First-principles data

hybrid DFT (HSE06) predicts that a H–Zn defect pair (Hᵢ–Zn(Ga)) in Ga1 P1 (charge -1, spin 1/2, about Cs symmetry, nucleus: P with 4 Ga at 2.36 to 2.38 Å, 2.38 Å from the atom with the most spin) (remark: this charge is never the stable one; the isotropic part lacks core polarization) has a ³¹P A-tensor principal component of least magnitude of 109 MHz, a ³¹P A-tensor principal component of second-largest magnitude of 112 MHz and a largest-magnitude principal value of the ³¹P hyperfine tensor of 153 MHz.